Calculated properties

When GeSeS (space group No. 24) is calculated with G0W0 with the Bethe-Salpeter equation (from r2SCAN), the G0W0-BSE energy of the first direct exciton is 3.20 eV and the calculated electron–hole binding energy counted in the optical gap E_opt is 0.30 eV.
When Cr4Ti2Si5 (space group No. 72) is calculated with r2SCAN, the magnetic moment per atom is 0.00 μB/atom.